Calculated properties

Compound & Symmetry & Case & Functional & Remark & Result \\
\hline
gaseous CF3CH2CF3 & - & name: 1,1,1,3,3,3-hexafluoropropane & ωB97X-D3(BJ) & - & bond length r(C-F) 1.346 Å; carbon–carbon bond length 1.519 Å; bond length r(C-H) 1.090 Å \\
amorphous In-Ga-Zn oxide (In:Ga:Zn = 4:1:1) & - & Ga atom (bonded to 5 O; 3.16 Å from the defect) at interstitial H (charge -1; as H on metal; nearest metals Zn at 1.6 Å, In at 1.8 Å, In at 3.0 Å, Ga at 3.2 Å and In at 3.2 Å) & LAK on r2SCAN geometries & such values missed their lab check; a learned potential made the glass; usually not the lowest form at this charge & C_Q(⁷¹Ga) -18.4 MHz \\
BiSbTe3 & P2/m & tantalum incorporated on the bismuth sublattice, chemically ordered alloy & r2SCAN+rVV10 & the spin is unsure & unpaired electron number in the q = +2 state 0.0; unpaired electron number in the q = +1 state 1; unpaired electron number in the q = 0 state 2; on-site magnetic moment of Ta in the +1 charge state, integrated over the PAW sphere 0.62 Bohr magnetons; on-site magnetic moment of Ta in the 0 charge state, integrated over the PAW sphere 1.02 Bohr magnetons \\
displacement of one H2O from [Co(H2O)6]²⁺(aq) by C2H3O2⁻(aq) to form [Co(C2H3O2)(H2O)5]⁺(aq) & - & ligand, in any protonation state: acetate & ωB97M-V/C-PCM//B3LYP-D4 with no outer waters & the same calculation in ωB97M-V/SMD missed its lab check & log K for binding at 25 °C 12.3 \\
amorphous WO3 with 4.1 OH per nm² (a model of tungsten's native oxide) versus methylated amorphous SiO2 (a model of SiOCH), with 2.8 Si-CH3 and 1.4 OH per nm² & - & initial uptake of bis(ethylcyclopentadienyl)ruthenium after the inhibitor butylphosphonic acid (100 Pa; a full layer wherever it stays), p_precursor = 10 Pa & transition-state theory on optB88-vdW//r2SCAN+rVV10 (no better than guessing on published processes) & r2SCAN+rVV10 missed its lab check on sticking probabilities; first steps on ideal surfaces, not a film's selectivity; one patch of a glass that a learned potential made; the slab may have a lower form; this approach missed its lab check on selectivity; uptake on oxidised W is rough & decimal log of the ratio of uptake rates on oxidized W and on SiOCH at 250 °C 6.7; decimal log of the ratio of uptake rates on oxidized W and on SiOCH at 350 °C 5.5 \\
GaInO4Zn & P2/m & nitrogen incorporated on the oxygen sublattice, ordered cation arrangement, O site bonded to 3 In and 1 Zn at 2.12 Å on average, net magnetization 0 μB (q = +5), 1 μB (q = +4) & HISS & it has rearranged away from the named sites; an unsure charge correction; from an extrapolated curve; such barriers missed their lab check, and real ones can be far lower & electron capture barrier E_b (classical, CCD, initial charge state q = +5) 0.40 eV \\
clean monoclinic HfO2(-111) surface & - & Xe atom (bonded to Hf of the surface) of reacted XeF2 (split into Xe (on Hf) and 2 × F (on Hf)), surface coverage 0.76 nm⁻² & r2SCAN ΔSCF on r2SCAN+rVV10 geometries & its lab check passed, but had no case like this; other products may be lower & E_B(Xe 3d5/2) (adsorbate-free surface E_vac = 0, calibrated to one experimental line) 675.82 eV \\
dissociation of adsorbed CH3C(CH3)O into adsorbed CH3C(CH2)O and H on Cu(111) & - & - & optB88-vdW//rev-vdW-DF2 & the same calculation in rev-vdW-DF2 missed its lab check & reaction barrier measured from the adsorbed reactant 1.04 eV; saddle-point energy with respect to the gaseous reactant 0.52 eV \\
wurtzite CoO(0001) with 5.7 bridging OH per nm² (a model of cobalt's native oxide), carrying the product of MoCl5 → MoCl4* + Cl* & - & reaction MoCl4* + H2 → MoHCl3* + HCl, 1.40 nm² cell, gas at 10 Pa & transition-state theory on r2SCAN+rVV10 & not checked against measurements; a lower path may exist; a spin crossing wasn't calculated; other bonds change too; the precursor's own reaction is doubtful & log10 k_r (reverse reaction, k_r in s⁻¹) at 250 °C 8.3 \\
gas-phase ion-pair formation e⁻ + FeCpH(CO)2 → FeCp(CO)2⁺ + H⁻ + e⁻ & - & - & ωB97M-V//ωB97X-D3(BJ) & not checked against measurements; the double hybrid and the other functionals disagree & thermodynamic energy threshold E_thr at 0 K 8.66 eV \\
gas-phase reaction Hf(CH3O)(MeCp)2(CH3) → Hf(cyclo[C(CH2)CHCHCHCH])(MeCp)(CH3) + CH3OH & - & - & PBE0-D3(BJ) & not checked against measurements & enthalpy change for the reaction at 298 K 227.7 kJ/mol; molar reaction entropy at 298 K, 1 bar 157 J/(mol K) \\
InGaZnO4 (R3m) containing 3.1×10²¹ cm⁻³ of W_Ga defects (25% of Ga sites) & - & periodically doped crystal, Ga and Zn segregated by layer, neutral dopants in a C_s configuration, cell held at the pristine r2SCAN size and shape, no spin-orbit interaction & r²SCAN & not checked against measurements; another form is close in energy, and other methods may prefer it; its carriers are neither clearly free nor bound; the conduction band edge is ill-defined & dopant-induced energy shift of the lowest level arising from conduction-band-edge splitting in the majority-spin channel -0.257 eV; majority-spin spectral weight of the lowest CBM sublevel 76 %; doping-induced shift of the second-lowest majority-spin CBM sublevel 0.982 eV; spectral weight of the second-lowest level into which the conduction band edge splits (majority spin) 13 % \\